First-principles data

r²SCAN+rVV10 predicts that the Sb6O13 (10-1) surface (space group Cm) (remark: may be polar) has a surface energy of 1.14 J/m2.